Computed values

| compound | system | method | remark | binding energy to the surface (negative if bound) [eV] |
|---|---|---|---|---|
| SiH₄ on the (0001) face of low-quartz SiO₂ bearing 9.7 geminal silanol groups per nm² | adsorbed as the whole molecule, 0.70 per square nanometre | RPA@PBEsol//r2SCAN+rVV10 | not checked against measurements | -0.13 |